Calculations on a surface N atom (bonded to 3 Al, and to Al of the adsorbate; 0.1 Å above the adsorbate-free surface's top heavy atom) beside reacted AlMe2(OiPr) (split into C4H10AlO (on Al and N) and CH3 (on Al)) on AlN(10-10) (clean surface) (coverage 0.59 × 10¹⁴ cm⁻²) with r2SCAN+rVV10 (remark: other products may be lower) yield a N-Al bond length (min) of 1.84 Å, a max. N-Al bond distance of 1.96 Å and a N(surface)-Al(adsorbate) bond distance of 2.15 Å.